At the DFT (r2SCAN) level, Mn4MgS8 (F-43m) shows a site moments (Mn) of 3.48 μB.
At the DFT (r2SCAN) level, GaIrFe2 (P4/mmm) shows a site moments (Fe) of 2.98 μB, a site moments (Ir) of 0.41 μB and a site moments (Ga) of -0.09 μB.
At the DFT (r2SCAN) level, Cu2Pd9Mn (P4/mmm) shows a site moments (Mn) of 4.17 μB.
At the r2SCAN+U+rVV10 level, CrCdCs2Br6 (I4/mmm) shows a site moments (Cr) of 3.57 μB.
At the DFT (r2SCAN) level, Ag2Ca4Ba (P2_1/m) shows a site moments (Ba) of 0.03 μB.
According to DFT (r2SCAN), Mg23Ce6Si (Fm-3m) has a site moments (Ce) of 1.04 μB and a site moments (Si) of -0.04 μB.
At the r2SCAN+U level, U2NpO6 (P-3m1) shows a site moments (U) of 1.70 μB and a site moments (Np) of 2.71 μB.
According to r2SCAN+U+rVV10, CoMn3O8 (R-3m) has a site moments (Co) of 1.19 μB and a site moments (Mn) of 2.69 μB.
At the DFT (r2SCAN) level, Pt3Ba2SbO12 (R-3m) shows a site moments (Pt) of 0.30 μB.
At the r2SCAN+U+rVV10 level, N2H8MnF6 (P6_3mc) shows a site moments (Mn) of 2.50 μB.
At the r2SCAN+rVV10 level, Np2Cs2SeS3 (P3m1) shows a site moments (Se) of -0.04 μB.
According to r2SCAN+rVV10, NpTlS2F (P2_1/m) has a site moments (Np) of 2.55 μB.
According to DFT (r2SCAN), FeCo2PdN (P4/mmm) has a site moments (Fe) of 2.83 μB, a site moments (Co) of 1.66 μB, a site moments (Pd) of 0.33 μB and a site moments (N) of 0.09 μB.
At the r2SCAN+U level, LaFe2AmO6 (Pmn21) shows a site moments (Am) of 5.43 μB.
According to r2SCAN+U+rVV10, MnBaBr6 (C2/c) has a site moments (Mn) of 3.58 μB.
According to DFT (r2SCAN), AlPtNi2 (P4/mmm) has a site moments (Ni) of 0.49 μB, a site moments (Pt) of 0.11 μB and a site moments (Al) of -0.03 μB.
According to r2SCAN+U, NpTlK2Cl6 (P2_1/c) has a site moments (Np) of 3.70 μB.
At the r2SCAN+U level, CoK2Br2F2 (C2/m) shows a site moments (Co) of 2.52 μB, a site moments (Br) of 0.05 μB and a site moments (F) of 0.04 μB.
At the DFT (r2SCAN) level, AgPtPdFe (P4mm) shows a site moments (Fe) of 3.43 μB, a site moments (Pd) of 0.29 μB and a site moments (Pt) of 0.36 μB.
At the r2SCAN+U level, CsMn2PuCl8 (R-3) shows a site moments (Mn) of 4.27 μB and a site moments (Pu) of 4.75 μB.
According to DFT (r2SCAN), PuCsSF2 (Cmcm) has a site moments (Pu) of 4.21 μB and a site moments (S) of -0.07 μB.
According to DFT (r2SCAN), PtSr3LiO6 (R-3c) has a site moments (Pt) of 0.32 μB and a site moments (O) of 0.09 μB.
At the DFT (r2SCAN) level, AuMn4C2As (P-6m2) shows a site moments (Au) of 0.05 μB, a site moments (C) of -0.08 μB and a site moments (As) of 0.07 μB.
According to r2SCAN+U, Cs4NpBr7 (C2/m) has a site moments (Np) of 3.76 μB.
According to r2SCAN+rVV10, PdLa8As3Te4 (R-3m) has a site moments (Pd) of 0.04 μB.
At the r2SCAN+rVV10 level, Eu2SeI2 (R-3m) shows a site moments (Eu) of 6.87 μB, a site moments (Se) of -0.07 μB and a site moments (I) of -0.04 μB.
According to DFT (r2SCAN), Al6CuFe5 (Cmmm) has a site moments (Cu) of 0.05 μB.
At the DFT (r2SCAN) level, GdSc3B4O12 (R32) shows a site moments (Gd) of 6.90 μB.
At the r2SCAN+U+rVV10 level, CrAg2KCl6 (R3) shows a site moments (Cr) of 2.76 μB.
According to DFT (r2SCAN), Mg2Ni3Ir (P63/mmc) has a site moments (Ni) of 0.44 μB and a site moments (Ir) of 0.26 μB.
At the DFT (r2SCAN) level, Pt4Ni3Co2 (C2/m) shows a site moments (Co) of 2.16 μB.
According to DFT (r2SCAN), Ni4Pt3Zn (C2) has a site moments (Zn) of -0.03 μB.